Calculated properties

[a mean-field microkinetic model on rev-vdW-DF2 (worse than guessing on published processes)] thermal ALD of Ni on Ni(111) using Ni(dmap)2 followed by SiH4, doses: 10 Pa for 2 s then 100 Pa for 10 s, with 5 s purges, dmap: 1-dimethylamino-2-propoxide (remark: this model missed its lab check; may miss an oxide, with no Hubbard U; the model has no sink for the precursor's carbon, so any that stays limits growth; no growth of Ni, with solid Si favoured; that may be false, as this functional puts deposition too far uphill; the precursor alone deposits more if its residues can form a compound): net growth per cycle of nickel at a deposition temperature of 300 °C = 0.018 atoms/nm², net growth per cycle of nickel at a deposition temperature of 400 °C = 0.12 atoms/nm²